Computed values

Compound, Symmetry, System, Method, Remark, Result, observed
D022 TiAl3, I4/mmm, -, "r2SCAN, from the Fermi surface", -, mean plasma frequency 4.41 eV, -
ilmenite-type ZnTiO3, R-3, (01-12) surface, r2SCAN+rVV10, -, semilocal ionisation energy 6.93 eV; semilocal electron affinity 3.47 eV, -
InBiO2, No. 62, -, r2SCAN+rVV10, -, shear modulus 42 GPa; Young's modulus 113 GPa, -
Hf5TaC6, C2/m, "neutral C vacancy, C-rich", DFT-r2SCAN, -, formation energy 1.41 eV, -
(1 1 1) BiSnLa surface, No. 63, -, r2SCAN+rVV10, -, work function 3.79 eV, -
PbAg2TeS2, No. 44, -, r2SCAN+rVV10, -, bulk modulus 47 GPa, -
Tl2Pb2Te3, C2/c, (010) surface, r2SCAN+rVV10, -, surface energy 0.35 J/m2, -
SrTa4O11, P6322, -, DFT-r2SCAN, -, energy of a vacancy of O in a face 5.38 eV, -
Ga2Ge2O7, C2/c, -, a fit to the RPA's screening (on r2SCAN's bands), -, inverse range of the screening 1.39 Å⁻¹, -
Th2CN4, No. 164, -, DFT-r2SCAN, -, magnetic moment 0.00 μB/atom, -
(1 1 1) AgO surface, No. 14, -, DFT-r2SCAN, -, surface energy 0.82 J/m2, -
K2Sn3O7, Pnma, -, DFT-HSE06, -, theoretical least direct gap 3.58 eV; theoretical band gap with spin-orbit coupling 3.58 eV, -
Ca5Sb2Te2, No. 64, V_Te defect, "r2SCAN+rVV10, against HSE06's band edges", -, "defect's donor level, below the conduction-band bottom 0.85 eV; defect's deepest level, from the nearer band edge 0.40 eV", -
Ir3Mn, No. 194, "neutral V_Mn defect, μ_Mn at the Mn-rich limit", DFT-r2SCAN, -, formation energy 3.00 eV, -
Bi11PbF36, No. 5, -, r2SCAN0, the magnetic order is undecided, largest atomic moment 0.21 μB; magnetisation 0.02 T, -
ZrHf12N7, No. 148, -, DFT-PBEsol, -, density 13.05 g/cm³; energy above competing phases 72 meV/atom; states at Fermi level 0.59 per eV per atom, -
MgNiIn, P63/mmc, "(10-13) surface, no spin", DFT-r2SCAN, -, surface energy 0.98 J/m2, -
Cd3Nb(H2PO3)8·4H2O, No. 1, -, r2SCAN+rVV10, the magnetic order is undecided, largest atomic moment 1.56 μB; magnetisation 0.05 T; lead of parallel spins over the best other order 0.0 meV per magnetic atom, -
Ba8La15RhO32, R-3m, -, DFT-HSE06, -, density 5.66 g/cm³; energy above competing phases 41 meV/atom, -
Sr2AlNbO6, Fm-3m, (110) surface, band alignment in G0W0 (on r2SCAN's bands), -, ionisation energy by G0W0 7.99 eV; electron affinity by G0W0 2.87 eV, -
NbScP, No. 62, C_i defect, DFT-r2SCAN, -, binding energy of one added C atom -0.96 eV; volume that one added C atom takes up 6.5 Å³; change of the cell's net moment with one C atom added 0.00 μB, -
(0 0 1) ZrLa2N surface, No. 71, -, r2SCAN+rVV10, -, work function 2.47 eV, -
kotoite-type Mg3B2O6, -, -, r2SCAN+rVV10, -, density 3.13 g/cm³; energy above competing phases -13 meV/atom; cohesive energy 6.12 eV/atom, "density = 3.06 g/cm³ (kotoite, calculated from X-ray cell)"
Nd2NiCoO6, P21/c, -, DFT-r2SCAN, -, lowest optical vibration at Γ 91 cm⁻¹, -
ordered Mg0.5Hg0.25Zn0.25Te0.0625S0.9375, No. 8, -, r2SCANh, -, magnetic moment 0.00 μB/atom, -
rock salt HfB, -, non-spin-polarized, DFT-r2SCAN, -, formation energy -0.48 eV/atom, HfB (phase not stated): formation enthalpy = -47 kcal/mol (298 K)
(0001) AlPt6La2 surface, No. 164, -, "BEEF-vdW, on RPBE's structures", -, adsorption energy of H by BEEF-vdW 0.06 eV, -
ThSc2Co, Cmcm, -, r2SCAN+rVV10, -, volume 22.2 Å³/atom, -
Sc5Se8, No. 12, -, DFT-PBEsol, -, density 4.58 g/cm³; energy above competing phases 71 meV/atom; states at Fermi level 0.33 per eV per atom, -
(0 3 1) Ga9Ag2Sr3 surface, No. 71, -, DFT-r2SCAN, -, work function 3.37 eV, -
Na3TlAg2O6, C2/m, interstitial H, "the study of a defect (r2SCAN+rVV10, against HSE06's band edges, with one trapped carrier's self-interaction removed)", -, "defect's formation energy in mid-gap, under the growth that favours it 0.35 eV", -
Gd2AgSi3, Imm2, -, r2SCAN+rVV10, -, formation energy -0.66 eV/atom, -